Simulation summary

We ran HSE06 on selenium-site chlorine (Cl_Se) (site 1 of 8) in a sheet of Hf3Ti2Se8Te2 (1 in 16) (remark: doubtful: it includes the strain energy of another functional's geometry) and found that its substitution energy is -0.34 eV.
When oxygen-site nitrogen (N_O) (next to 2 Ti) in trigonal Ba3Ti2PbO9 [P-3m1] (1 in 18) is calculated with PBEsol, the substitution energy is 5.09 eV.
We ran PBEsol on a substitutional lanthanum impurity (La_W) (14-fold site) in A15 W (1 in 32) (remark: doubtful) and found that its substitution energy is 4.48 eV.
We ran PBEsol on antimony-site tin (Sn_Sb) in tetragonal Ga4GeSb2Se [I-42m] (1 in 10) (remark: doubtful) and found that its substitution energy is 0.73 eV.
We ran r2SCAN+D3(BJ) on aluminum-site lead (Pb_Al) in tetragonal BeGaAlSe4 [I-4] (1 in 8) (remark: doubtful: it includes the strain energy of another functional's geometry) and found that its substitution energy is 2.60 eV.
We ran HSE06 on cadmium-site zinc (Zn_Cd) in tetragonal MgCdGe2P4 [I-4] (1 in 5) (remark: doubtful: it includes the strain energy of another functional's geometry) and found that its substitution energy is -0.33 eV.
When Ti substituting for Sn in Ruddlesden-Popper Ba2SnO4 [I4/mmm] (1 in 5) is calculated with MACE-MPA-0 (machine-learned potential), the substitution energy is -4.33 eV.
We ran BEEF-vdW on tellurium-site selenium (Se_Te) in tetragonal Co2PtTe4 [I4_1/amd] (1 in 16) (remark: doubtful: it includes the strain energy of another functional's geometry) and found that its substitution energy is 0.03 eV.
We ran r2SCAN+D3(BJ) on arsenic-site silicon (Si_As) in orthorhombic Ga4P2AsSb [P222_1] (1 in 4) and found that its substitution energy is 1.55 eV.
We ran r2SCAN on chromium-site zinc (Zn_Cr) in orthorhombic CrSbSe3 [Pnma] (1 in 8) and found that its substitution energy is 1.52 eV.
We ran HSE06+D3(BJ) on tellurium-site bromine (Br_Te) (site 1 of 3) in triclinic Ga8Te3Se4S [P1] (1 in 6) (remark: doubtful: it includes the strain energy of another functional's geometry) and found that its substitution energy is 0.73 eV.
When strontium-site barium (Ba_Sr) in tetragonal SrLaSi4 [I-4m2] (1 in 9) is calculated with HSE06 (remark: doubtful: it includes the strain energy of another functional's geometry), the substitution energy is 0.18 eV.
When Sb substituting for Be in BeCN2 [I-42d] (1 in 12) is calculated with TM (remark: doubtful: it includes the strain energy of another functional's geometry), the substitution energy is 5.34 eV.
When phosphorus-site oxygen (O_P) in B8 AlP (1 in 24) is calculated with r2SCAN (remark: doubtful: two programs disagree under PBEsol), the substitution energy is -3.23 eV.
We ran r2SCAN+D3(BJ)-ATM on sulfur-site phosphorus (P_S) in tetragonal Be2Zn3SSe4 [I-4m2] (1 in 5) (remark: doubtful: it includes the strain energy of another functional's geometry) and found that its substitution energy is 2.78 eV.
When tellurium-site bismuth (Bi_Te) in rhombohedral Cu3VS3Te [R3m] (1 in 4) is calculated with PET-MAD-S 1.6 (machine-learned potential), the substitution energy is 1.53 eV.
We ran PBEsol on copper-site zinc (Zn_Cu) in orthorhombic BaCu2Al3 [Cmcm] (1 in 8) and found that its substitution energy is 0.30 eV.
When silver-site germanium (Ge_Ag) in chalcopyrite AgGaS2 [I-42d] (1 in 8) is calculated with HSE06 (remark: doubtful: it includes the strain energy of another functional's geometry), the substitution energy is 2.69 eV.
We ran r2SCAN on silicon-site beryllium (Be_Si) in cubic CaSiO3 perovskite [Pm-3m] (1 in 7) and found that its substitution energy is 4.88 eV.
When selenium-site iodine (I_Se) (next to 3 Cu and 1 Ti) in tetragonal TiCu6GeSe8 [I-4m2] (1 in 16) is calculated with r2SCAN, the substitution energy is -0.03 eV.
We ran r2SCAN on Cl substituting for S (site 2 of 3) in Cd4S3Te [R3m] (1 in 12) and found that its substitution energy is 0.53 eV.
We ran MACE-MPA-0 (machine-learned potential) on tin-site aluminum (Al_Sn) (5-fold site) in triclinic Ba3Au8Sn3 [P-1] (1 in 6) and found that its substitution energy is -0.16 eV.
We ran OFR2 on iron-site platinum (Pt_Fe) (next to 3 Fe and 5 Si) in cubic Fe11Si5 [Pm-3m] (1 in 22) (remark: doubtful: it includes the strain energy of another functional's geometry) and found that its substitution energy is 0.61 eV.
We ran PBEsol on P substituting for Cu in Cu2O [Pn-3m] (1 in 32) and found that its substitution energy is 1.22 eV.
When zirconium-site tantalum (Ta_Zr) in tetragonal ZrPd7As2 [I4/mmm] (1 in 5) is calculated with r2SCAN, the substitution energy is 1.84 eV.
We ran optB86b-vdW on germanium-site indium (In_Ge) (next to 1 Ge and 3 Si) in trigonal SnGeSi4 [P3m1] (1 in 6) (remark: doubtful: it includes the strain energy of another functional's geometry) and found that its substitution energy is 0.46 eV.
We ran r2SCAN+SOC on sulfur-site zinc (Zn_S) in orthorhombic InS [Pnnm] (1 in 16) and found that its substitution energy is 3.86 eV.
We ran r2SCAN+rVV10 on silver-site lead (Pb_Ag) in rhombohedral AgNiTe2 [R-3m] (1 in 7) (remark: doubtful) and found that its substitution energy is 0.05 eV.
We ran PET-OMat-S (machine-learned potential) on gallium-site tin (Sn_Ga) in cubic NbRhCoGa [F-43m] (1 in 8) and found that its substitution energy is 0.75 eV.
When Br substituting for Se (site 2 of 4) in InGaSe2 [P-6m2] (1 in 24) is calculated with PET-OMat-S+D3(BJ) (machine-learned potential), the substitution energy is 0.18 eV.
We ran TM on hafnium-site niobium (Nb_Hf) in monoclinic CaY2HfP4 [P2/m] (1 in 4) (remark: doubtful: it includes the strain energy of another functional's geometry) and found that its substitution energy is 1.51 eV.
We ran SevenNet-0 (machine-learned potential) on Ti substituting for Ta (site 1 of 2) in Ta4Mo3 [R-3m] (1 in 16) and found that its substitution energy is -0.14 eV.